* low-cristobalite SiO$_{2}$(101) carrying 4.9 single (Q³) SiOH groups per 100 Å², reaction O-SiHCl2* + H2O2 → O-SiCl2(OH)* + H2O (oxidant's insertion; following O-H* + SiHCl3 → O-SiHCl2* + HCl; the grafted Si is bonded to one O of the surface), 1.63 nm² surface cell: HSE06-D3(BJ)//r²SCAN+rVV10 calculated thin-slab E$_{g}$ including surface states prior to reaction 7.79 eV, highest occupied level of the slab relative to the vacuum level before the reaction -9.01 eV, energy of the slab's lowest unoccupied state relative to the vacuum level before reaction -1.22 eV, calculated thin-slab band gap including surface states after the reaction and removal of any gaseous product 7.70 eV, position of the slab's highest filled level on the vacuum scale following the reaction and release of any volatile product -9.22 eV, lowest unoccupied eigenvalue of the final-state slab (E$_{vac}$ = 0, any gas-phase product removed) -1.52 eV